{"formula": "gas-phase reaction AsH2(NMe2) → AsH + HNMe2", "xc": "CCSD(T)//PBE0-D3(BJ)", "remark": "not checked against measurements", "enthalpy change of the reaction at 298 K [kJ/mol]": 123.9}
{"formula": "a-In–Ga–Zn–O with cation ratio In:Ga:Zn = 1:1:2", "case": "Ga atom (bonded to 4 O; 2.34 Å from the defect) at interstitial H (charge +1; as a hydroxyl; nearest metals Ga at 2.3 Å, Zn at 2.4 Å, Ga at 2.7 Å, Zn at 2.9 Å and Ga at 3.6 Å)", "xc": "HSE06 on r²SCAN geometries", "remark": "such values missed their lab check; a learned potential made the glass", "nuclear quadrupole coupling constant C_Q of ⁷¹Ga [MHz]": -18.1}
{"formula": "amorphous InGaZnO4 of low density (5.53 g/cm³)", "case": "O atom (bonded to 2 In, 1 Ga and 2 Zn; to 1 In, 1 Ga and 2 Zn without the defect; 2.51 Å from the defect) at an O vacancy holding one H (charge -1; as H on metal; the missing O was bonded to 3 In and 1 Ga; nearest metals Ga at 2.0 Å, In at 2.2 Å, In at 2.3 Å, In at 2.7 Å and In at 3.0 Å)", "xc": "r2SCAN meta-GGA", "remark": "not checked against measurements; a learned potential made the glass; metals trap two of the electrons, and in HSE06 such forms are almost never as stable as charge +1; without the cell's charged background, about 0.2 eV higher per unit of positive charge; with the core hole its sign may differ", "initial-state contribution to the O 1s binding energy shift from the average over O atoms in the defect-free film [eV]": -0.35, "change in the atom's initial-state O 1s binding energy on introducing the defect [eV]": -0.13}
{"formula": "HfCl₄ on Si(100)-(2×1) with each dimer atom capped by a single F", "case": "intact molecule, surface coverage 0.85 nm^-2", "xc": "RPA+rSE@PBEsol//r²SCAN+rVV10", "remark": "not checked against measurements; at best metastable, as a reacted form is lower in r2SCAN+rVV10", "E_ads (negative for stable adsorption) [eV]": -0.69}